[r2SCAN+U] LiCu4FeO8 (space group F-43m): density = 5.31 g/cm^3, formation energy ΔE_cp relative to the most competing phases = 58 meV/atom
[HSE06] Y2Se3 (space group Fddd): calculated band gap = 2.07 eV
[r²SCAN] Y2Sc2Ga2O (space group I4/mmm): Λ_50 at room temperature (phonon BTE, r2SCAN) = 41.5 nm, relative weight of four-phonon processes in the scattering of heat-conducting phonons at room temperature (r2SCAN Boltzmann transport) = 8.9 %
[r²SCAN] B6As (space group R-3m): magnetization M = 0.00 μB per atom
[r2SCAN with independent particles and HSE06's gap] CaSn(BO3)2 (space group R-3): Abbe coefficient = 61.8, variation of the optical absorption onset with polarisation = 0.70 eV, high-frequency dielectric constant ε_∞ in the independent-particle approximation = 2.95, maximum theoretical power conversion efficiency (PCE) of a solar absorber layer 500 nm thick = 0.0 %, abs. coeff. (589 nm) = 0.00 per μm
[r²SCAN] KSrNb2O6 (space group P4/mmm): formation energy ΔE_cp relative to the most competing phases = -19 meV/atom, density of states at the Fermi level = 0.19 per eV per atom
[HSE06] CaGaO(BO3) (space group Ccc2): calculated min. direct gap = 5.93 eV, calculated band gap including spin-orbit coupling = 5.86 eV
[r²SCAN] Sc2MnNi3 (space group P63/mmc): modulus of elasticity in shear = 64 GPa, E = 166 GPa
[HSE06] Zn2SnSiAs4 (space group I-4): calculated min. direct gap = 1.37 eV
[HSE06] Ti3O3N2 (space group Cmcm): highest principal lattice thermal conductivity at room temperature from the Peierls–Boltzmann equation with the HSE06 hybrid functional = 11.09 W/(m·K)
[r²SCAN] SrCuP (space group P63/mmc): compression modulus = 72 GPa
[HSE06] KV3O7 (space group Pmmn): calculated band gap = 1.57 eV
[G0W0 from r2SCAN] SnSbSe3 (space group R3m): τ_e at 2 eV (G₀W₀) = 8.6 fs, λ_IMFP of electrons at an energy of 2 eV (G0W0) = 3.4 nm, λ_IMFP of electrons at an energy of 5 eV (G0W0) = 1.1 nm, hot-hole lifetime at 2 eV (G0W0) = 5.6 fs, inelastic scattering length of holes at 2 eV in the G0W0 approximation = 2.5 nm
[r²SCAN] Zn2SiSe4 (space group I-4): modulus of elasticity in shear = 28 GPa, E = 70 GPa
[r²SCAN] CaIrB (space group Pnma): rms Fermi velocity = 4.63 10⁵ m/s, plasma frequency for light polarized along a = 2.52 eV, b-axis plasma frequency = 5.55 eV, ω_p,c = 1.53 eV
[GGA-PBEsol] gamma-In2Se3, temperature: 300: PBEsol phonon thermal conductivity in the c direction at room temperature from the Boltzmann transport equation = 1.09 W/(m·K) [measured: In2Se3 (α1, hexagonal): thermal conductivity 1.05 W/(m K) (300 K, lattice part)]
[r²SCAN] LiAg3O2 (space group Ibam): modulus of elasticity in shear = 21 GPa, E = 59 GPa
[r²SCAN] Cd3SiO5(101) (space group P4/nmm) (remark: may be polar): E_surf = 1.51 J/m2
[r2SCAN+U] BiMnGaO5 (space group Pbam): compression modulus = 175 GPa
[GGA-PBEsol] Ru5Si3 (space group Pbam): magnetization M = 0.00 μB per atom
[r²SCAN] CaMgTl(0001) (space group P-62m): E_surf = 0.74 J/m2
[r²SCAN] MnCoGa (space group I4mm): ratio of the two largest principal plasma energies (smaller/larger) = 0.97, planar-surface α_s = 47 %, luminous transmittance in daylight (10 nm film) = 26 %, −ε_1/ε_2 at 633 nm = 0.00, R at 633 nm = 41 %, reflectance difference between polarizations at 633 nm = 2 points
[r²SCAN] La2PtSi2 (space group C2/m), (100) surface: E_surf = 1.04 J/m2
[Boltzmann equation in r2SCAN+rVV10] Ca2HgCdSe4 (space group I-42m): r2SCAN BTE coherent share of κ_lat at room temperature = 16.00 %, anisotropy factor κ_lat(max)/κ_lat(min) at room temperature from the BTE with the r2SCAN meta-GGA = 1.93, lattice thermal conductivity along the least conductive direction at room temperature (BTE, r2SCAN) = 0.50 W/(m·K), average phonon linewidth-to-frequency ratio at room temperature from the Boltzmann transport equation with r2SCAN = 4.50 %, mean phonon thermal conductivity κ_ph at room temperature calculated using r2SCAN with van der Waals corrections = 0.81 W/(m·K)